Simulation summary

At the DFT-r2SCAN level, theta-aluminum(III) oxide (at 600 K) shows a third-order force as a percentage of the second-order force for classical thermal displacements of 17, a Γ<sub>4ph</sub> as a percentage of Γ<sub>total</sub> for heat-carrying phonons of 8 and a coherences' conductivity κ<sub>C</sub> as a percentage of total lattice thermal conductivity of 5.
According to HSE06 + SOC, electrons in BiAs3S6 (space group P21/m) has a Seebeck coefficient at 600 K and a carrier concentration of 1e+18 cm⁻³ of -566 μV/K, a Seebeck coefficient at 600 K and a carrier concentration of 1e+19 cm⁻³ of -368 μV/K, a Seebeck coefficient at 600 K and a carrier concentration of 1e+20 cm⁻³ of -175 μV/K and a Seebeck coefficient at 600 K and a carrier concentration of 1e+21 cm⁻³ of -57 μV/K.
According to HSE06 + SOC, holes in LiMgN (space group Pnma) has a (S²σ/τ)_max at room temperature of 33 ×10¹⁰ W/(m K² s), a (S²σ/τ)_max at T = 600 K of 73 ×10¹⁰ W/(m K² s) and a (S²σ/τ)_max at T = 900 K of 100 ×10¹⁰ W/(m K² s).
According to DFT-r2SCAN, the Mg 2p core level of MgV<sub>2</sub>O<sub>5</sub> (space group Cmcm) (reference: magnesium, in space group 194) has a binding energy with respect to the top of the valence band of 50.06 eV, a ΔBE of 0.56 eV, an initial-state contribution to the binding energy shift of -1.62 eV and a screening correction to the initial-state core-level shift of 2.18 eV.